Calculated properties

Crystal & Space group & Case & Method & Remark & Step formation energy per period [meV] & Step formation energy per length [meV/Å] \\
\hline
cubic Pt & Fm$\bar{3}$m, #225 & close-packed ledge of type A, with a fourfold microfacet, on (111)-oriented surfaces, non-reconstructed (112) vicinal slab, 1 ML step height, 6.4 Å terrace width & PBEsol & the same calculation in r2SCAN+rVV10 missed its lab check & 402 & 145.1 \\
cubic Rh & Fm$\bar{3}$m, #225 & [1$\bar{1}$0]-oriented step edge on the (110) face, non-reconstructed (5 5 $\bar{1}$) vicinal slab, 1 ML step height, 9.4 Å terrace width & PBEsol & the same calculation in r2SCAN+rVV10 missed its lab check; not converged with the slab's thickness or the k-mesh & -2 & -0.7 \\
Ir & Fm-3m & step along [1-10] on the (110) surface, unreconstructed, one layer high, from the vicinal (5 5 -1) surface with terraces 9.6 Å wide & r2SCAN+rVV10 on rescaled PBEsol geometries & this method missed its lab check; not converged with the slab's thickness or the k-mesh; the unreconstructed terrace may be unstable against steps & -104 & -38.2 \\
hexagonal Co & P6$_3$/mmc, #194 & [$\bar{1}$2$\bar{1}$0] step (for a miscut toward (0001)) on the (10$\bar{1}$1) surface, (20$\bar{2}$3) vicinal slab, no reconstruction, step height 1 layer, terrace width 10.0 Å, short first interlayer spacing on the terrace, lowest-energy step-edge termination (PBEsol), minimum coordination number 7 at Co & r2SCAN+rVV10 on rescaled PBEsol geometries & this method missed its lab check; a single point with large forces left, so relaxing it would change the energy; depends on the convention for the terraces' area, here their perpendicular projection & 239 & 96.8 \\